* Lu7GeNb7WO32 in P2: a fit to the RPA's screening (on r2SCAN's bands) range-separation parameter μ 1.42 Å⁻¹